Computed values

formula  symmetry  system  functional  volume [Å³ per atom]
NdCo3In6  Pmmn, No. 59  -  PBE  20.3
Ru11Rh  Amm2, No. 38  -1.2% biaxial strain in the (010) plane  PBEsol  13.1